With r2SCAN+rVV10, we obtain for the band of the antisymmetric Ru-C stretch of CH bonded to two C and Ru (one mode per cell) at the reacting site after the step O-H* + RuCp2 → O-Ru(C5H5)* + CpH on (101) surface of α-cristobalite SiO<sub>2</sub> with 4.9 Q³ silanols/nm² (1.6 nm² per periodic cell) (remark: not checked against measurements; the product may have lower forms) an absolute IR intensity A per cell (E-field perpendicular to the surface) of 1.5 km/mol.
Calculations on the band of the wag of BH2 bonded to two Ge (one mode per cell) at the reacting site after the step BH3(g) → BH2* + H* (at the two atoms of one dimer (bare Ge and bare Ge)) on bare Si(001) slab with the (2×1) reconstruction (2.4 nm² per periodic cell) with PBEsol (remark: not checked against measurements; the product may have lower forms) yield an absolute IR intensity A per cell (E-field perpendicular to the surface) of 1.0 km/mol.